crystal, system, functional, remark, filled Kohn-Sham level of H relative to the conduction band minimum (charge -1) [eV]
interstitial H in amorphous In-Y oxide (In:Y = 5:1), mean over sites, HSE06, "a learned potential made the glass; probably too shallow; leaves out levels buried in the valence band, so may be too shallow", -1.92
interstitial H in amorphous In-Ga-Zn-O with an In:Ga:Zn atomic ratio of 1:1:2, averaged over 6 sites with neighbourhood 1 Ga + 1 Zn, HSE06, a learned potential made the glass; probably too shallow; leaves out levels buried in the valence band, -2.00